[optB88-vdW] tantalum disulfide (space group R3̄m), isolated sheet, 4 monolayers: electronic DOS in a window of about ±0.2 eV centered on the Fermi energy = 0.539 states/eV per atom
[MACE-MPA-0 (machine-learned potential)] InAl₃SbAs₃ (space group R3m): Voigt–Reuss–Hill shear modulus = 27.09 GPa, Young's modulus (Voigt–Reuss–Hill average) = 70.90 GPa, max. Γ phonon freq. (computed cell) = 318.1 1/cm, excess enthalpy over a mechanical mixture of P4̄3m Al₃InSb₄ and P4̄3m Al₃InAs₄ = 23.85 meV per atom
[GGA-PBE] PtZrSi₂ (space group Pmn2₁): lattice constant a = 4.091 Å, unit cell dimension b = 5.823 Å, length of lattice vector c = 5.350 Å, mass density = 8.925 g cm⁻³, average nearest-neighbour interatomic distance = 2.594 Å, shortest nearest-neighbor distance = 2.526 Å
[HSE06@PBE] Zn₂SSe (space group R3m), neutral selenium antisite on the sulfur site, supercell of 28 atoms: calculated width of the largest electronic gap close to EF = 2.382 eV, calculated HOMO-LUMO energy gap ΔEHL = 2.382 eV
[GGA-PBEsol] MoTaN₂ (space group P3̄m1), (101̄0)-oriented surface, 5.0-Å-thick slab (remark: doubtful): electronic DOS in a window of about ±0.2 eV centered on the Fermi energy = 0.380 states/eV per atom
[DFT-LDA] TiBa₃O₅ (space group I4/mcm), neutral titanium vacancy, supercell of 36 atoms: total spin moment ms of the cell = 4 μB
[GGA-PBE] C40 tungsten disilicide, (0001)-oriented surface, 4.4-Å-thick slab: average nearest-neighbour interatomic distance = 2.547 Å, slab thickness between the outermost nuclei = 2.421 Å, shortest nearest-neighbor distance = 2.547 Å
[PET-OMat-S (machine-learned potential)] Si₁₃C₃ (space group Pm), neutral copper at an interstitial site, silicon-rich, 32 atoms/cell: energy of formation = 0.87 eV
[HSE] gallium selenide, isolated sheet: ionisation energy = 5.96 eV
[PBE+D4] CsCaH3 (space group R-3m), neutral H vacancy, under -1% of biaxial strain in the (111) plane (on the ordered crystal's own axes), 45-atom cell (remark: doubtful): total spin moment ms of the cell = 0.000 μB, largest local magnetic moment (spin contribution) = 0.000 μB
[GGA-PBEsol] alpha-NiS (space group P63/mmc), (11-20) surface, 3.4 Å film: electronic DOS in a window of about ±0.4 eV centered on the Fermi energy = 1.025 states/eV per atom
[DFT-LDA] Sn₂S₃Se (space group Pm), isolated sheet, 4 monolayers (remark: doubtful): electron affinity χ = 5.89 eV
[r2SCAN+D3(BJ)] InGaSe2 (space group P3m1), neutral Ga-on-In antisite (site 3 of 3), 36-atom cell, from the pure elements: energy of formation = -0.12 eV
[PBE+D3(BJ)] Al₂In₃P₅ (space group Cm) (remark: doubtful): conduction-band effective mass = 0.38 m_0
[GGA-PBE] TiCoNiAl (space group P4mm): lattice constant a = 2.985 Å, length of lattice vector c = 5.739 Å
[DFT-LDA] NbCrN (space group P4/nmm), (100) surface, 6.0 Å film (remark: doubtful: it includes the strain energy of another functional's geometry): E_surf = 3.44 J m-2